Q: What does SevenNet-0 (machine-learned potential) give for BaSrIrO4 in I4mm?
A: The lowest optical phonon at the zone centre (negative if imaginary) is 70.63 cm⁻¹.

Q: What does PBE give for InBAsSb in R3m?
A: The lowest optical phonon at the zone centre (negative if imaginary) is 49.93 cm⁻¹.

Task: estimate the PET-MAD-S 1.6 (machine-learned potential) result for Mg2CdZnO4 in P4/mmm.
Answer: lowest optical phonon at the zone centre (negative if imaginary) 116.0 cm⁻¹

Q: What does PET-OMat-S (machine-learned potential) give for AgGaV2O6 in P4/mmm?
A: The lowest optical phonon at the zone centre (negative if imaginary) is -279.9 cm⁻¹.

Q: What does MACE-MPA-0 (machine-learned potential) give for Au5Sb in R32?
A: The lowest optical phonon at the zone centre (negative if imaginary) is 26.91 cm⁻¹.

Q: What does SevenNet-0 (machine-learned potential) give for BaLaZr2O6 in Fm-3m?
A: The lowest optical phonon at the zone centre (negative if imaginary) is -178.2 cm⁻¹.

Q: What does rev-vdW-DF2 give for PtS in P42/mmc?
A: The lowest optical phonon at the zone centre (negative if imaginary) is 104.1 cm⁻¹.

Task: estimate the vdW-DF-C09 result for SrAuAs in P63/mmc (-1.5% equibiaxial strain in (10-10)).
Answer: lowest optical phonon at the zone centre (negative if imaginary) 36.40 cm⁻¹

Task: estimate the PBEsol result for K3Ta2NbO9 in P4/mmm (+6.75% shear, axes [100] and [001]).
Answer: lowest optical phonon at the zone centre (negative if imaginary) -176.8 cm⁻¹

Task: estimate the MACE-MPA-0 (machine-learned potential) result for Bi2TaPO8 in Cm.
Answer: lowest optical phonon at the zone centre (negative if imaginary) -480.8 cm⁻¹

Q: What does BLYP give for TlAlPAs in Pmm2?
A: The lowest optical phonon at the zone centre (negative if imaginary) is 62.03 cm⁻¹.

Q: What does PBE+SOC give for ZrSi2 in I4/mmm?
A: The lowest optical phonon at the zone centre (negative if imaginary) is 165.7 cm⁻¹.

Q: What does AM05 give for HfSiS in P4/nmm (+2% biaxial strain in the (001) plane)?
A: The lowest optical phonon at the zone centre (negative if imaginary) is 96.46 cm⁻¹.

Q: What does PBEsol give for Ni2Ga2N in P4/mmm?
A: The lowest optical phonon at the zone centre (negative if imaginary) is -246.9 cm⁻¹.

Q: What does r2SCAN give for hexagonal close-packed La?
A: The lowest optical phonon at the zone centre (negative if imaginary) is 35.10 cm⁻¹.

Q: What does PBE+D3(BJ) give for ordered GaTe0.25Se0.75 in P3m1?
A: The lowest optical phonon at the zone centre (negative if imaginary) is 18.62 cm⁻¹.

Q: What does PBE give for BaS2 in C2/c?
A: The lowest optical phonon at the zone centre (negative if imaginary) is 64.80 cm⁻¹.

Q: What does SevenNet-l3i5 (machine-learned potential) give for LiBSiSe4 in I-4?
A: The lowest optical phonon at the zone centre (negative if imaginary) is 74.59 cm⁻¹.

Q: What does PET-OMAD-S (machine-learned potential) give for Rb2CdHfSe4 in P-6m2?
A: The lowest optical phonon at the zone centre (negative if imaginary) is 22.20 cm⁻¹.

Task: estimate the PBEsol result for LaOI in P4/nmm.
Answer: lowest optical phonon at the zone centre (negative if imaginary) 59.27 cm⁻¹, mean electronic relative permittivity 4.926, long-wavelength refractive index (mean over directions) 2.219 and birefringence (extraordinary less ordinary index) -0.158

Task: estimate the r2SCAN result for Li2MgPb in Fm-3m (using the Li2CdPb cell parameters).
Answer: lowest optical phonon at the zone centre (negative if imaginary) 124.7 cm⁻¹

Q: What does EAM (force field) give for Pt2Cu3Al5 in P4/mmm (remark: doubtful: it relaxed to a cell whose proportions differ from the given one's by over 8%)?
A: The lowest optical phonon at the zone centre (negative if imaginary) is 54.95 cm⁻¹.

Q: What does PBEsol give for PtIn2 in Fm-3m?
A: The lowest optical phonon at the zone centre (negative if imaginary) is 137.4 cm⁻¹.

Task: estimate the PET-OMat-S (machine-learned potential) result for Ni2In3 in P-3m1 (-1% equibiaxial strain in (0001)).
Answer: lowest optical phonon at the zone centre (negative if imaginary) 105.0 cm⁻¹